Calculated properties

Al2CoCu in P4/mmm was studied in r²SCAN, where its magnetic moment per atom equals 0.2 μB/atom.

Within r2SCAN+D3(BJ), S3Se2TeZr3 in P3m1 (ε_biax = -1.6% in the (0001) plane) is found to have a mean density of states in a window of roughly ±0.2 eV centred on EF of 0.179 states/eV per atom, an elastic strain energy of 5.084 meV/atom and an average in-plane normal stress (+ tensile, − compressive) of -2.041 GPa.

Ga6NP2As3 in P3m1 was studied in PBEsol, where its second-order elastic constant C44 equals 40.43 GPa, its ν (Hill average) equals 0.285, its Vickers hardness (empirical model) equals 6.134 GPa, its speed of sound (longitudinal, polycrystalline) equals 5.191 km s⁻¹, its speed of sound (shear waves, polycrystal) equals 2.847 km s⁻¹ and its θD from elastic constants equals 349.0 K.

Within MACE-MPA-0 (machine-learned potential), CdSnO3 in P21/m is found to have an enthalpy of formation of -1.5 eV per atom.